DFT results

## fluorite-type Sn₂Pt, Cu_Pt center, 25% Cu
DFT-r2SCAN results
remark: doubtful
average DOS within approximately ±0.4 eV of the Fermi level: 0.364 states/eV per atom

## AgPd₆Fe₂, thin (001)-oriented layer, about 8 Å thick (on the ordered crystal's own axes), with Co for the outermost Fe
DFT-HSE06 results
net spin moment: 0.68 μ_B/atom

## CdZn4S2Te3 (Cm), neutral S vacancy (next to 4 Zn), 30-atom cell, from the pure elements
MS-B86bl results
remark: doubtful: it includes the strain energy of another functional's geometry
ΔE_f: 2.65 eV

## SnPd₂Pt₂(100) surface (No. 12), 9.4 Å film
rev-vdW-DF2 results
theoretical bandgap energy: 0.00 eV

## Bi₂RhZr₆ (No. 189), Ag_Bi center, 1 in 6
DFT-HSE06 results
average DOS within approximately ±0.4 eV of the Fermi level: 0.652 states/eV per atom

## SrLaIr4Ge4 (P4/mmm), neutral Ir-on-Ge antisite (site 1 of 2), 30-atom cell, from the pure elements
DFT-PBEsol results
ΔE_f: 1.32 eV

## GaNi₂AgF₈ (No. 65), V_F⁰ center (2-fold site), 24-atom cell
DFT-r2SCAN results
net spin magnetic moment per cell: 7 μB
largest atomic spin magnetic moment: 1.769 μB

## InCo(101̄0) surface (No. 191), 10.4 Å film
r²SCAN+rVV10 results
net spin moment: 0.82 μ_B/atom

## In₄Cu(001) surface (No. 125), 17.3 Å film
DFT-HSE06 results
theoretical bandgap energy: 0.00 eV

## YCa₂SrSe₄ (No. 10), Srᵢ⁰ center, 32-atom cell, from the pure elements
r²SCAN+rVV10 results
ΔE_f: 4.38 eV

## Cs₃H₂F (No. 139)
DFT-PBEsol results
cell volume per atom: 28.6 Å³/atom

## ZrOTe (P4/nmm), sheet, 2 layers
HISS+SOC results
IP: 5.62 eV

## AlPt₅Hf (No. 123)
DFT-PBEsol results
average DOS within approximately ±0.4 eV of the Fermi level: 0.359 states/eV per atom

## RhPt2Zn (R-3m)
DFT-PBEsol results
average DOS within approximately ±0.2 eV of the Fermi level: 1.229 states/eV per atom
mean carrier speed at the Fermi energy: 3.085 10⁵ m/s
spin polarisation near the Fermi level: 1.70 %
G_VRH: 89.36 GPa
VRH-averaged elastic modulus E: 238.8 GPa
c11: 380.7 GPa

## In₄CuMg (No. 140), Au_Cu center, 1 in 4
DFT-r2SCAN results
a: 6.960 Å
c-axis lattice parameter: 11.13 Å
average distance from the dopant site to its 10 nearest neighbors: 2.933 Å
ΔV_atom/V_atom: 1.292 %

## Ni₂NdGe₂(100) surface (No. 139), 8.1 Å film
DFT-PBEsol results
E_vac − E_F: 3.97 eV